Formula & Case & Theory & Remark & Result \\
\hline
inward diffusion of O at the Si/Ti-terminated Ti5Si3(0001) surface & the most weakly bound atom of an adsorbed layer of 10.4 O atoms/nm² (5 per cell), with the others left on the surface, from its most stable site on the surface to that up to 2.15 Å deep & rev-vdW-DF2 + harmonic transition-state theory & not checked against measurements; metastable, as a structure with one of the layer's atoms under the surface lies lower; the saddle leads to a state with another adatom moved & log₁₀ rate constant (s⁻¹) at 200 °C 5.0; log₁₀ rate constant (s⁻¹) at 300 °C 6.4; log₁₀ rate constant (s⁻¹) at 400 °C 7.4 \\
amorphous WO3 & reaction W-O + HBr → W-Br + H-O of one molecule with one W-O bond, at one 1.91 Å bond picked as typical, with the attacked W bonded to 5 O, and the leaving O to 2 W at an angle of 108° to the bond & transition-state theory on r2SCAN+rVV10 & not checked against measurements; a learned potential made the glass; its cells are open ones, with large voids; the search is unsure in glasses with a metal; the attacked bond doesn't fully break; no tunnelling or back reaction & lg k at 400 °C (rate constant k in s⁻¹, reactant molecule already beside the bond) 7.0; decadic logarithm of the rate in s⁻¹, normalised per bond, with the dissolved molecules in equilibrium with 1 bar of gas at 400 °C 4.0; lg k at 900 °C (rate constant k in s⁻¹, reactant molecule already beside the bond) 9.4; decadic logarithm of the rate in s⁻¹, normalised per bond, with the dissolved molecules in equilibrium with 1 bar of gas at 900 °C 4.8 \\